Simulation summary

DFT-HSE06 run on hexagonal BiInO2 (P63/mmc), -3.6% biaxial strain in the (11-20) plane finished: computed band-gap energy = 0.00 eV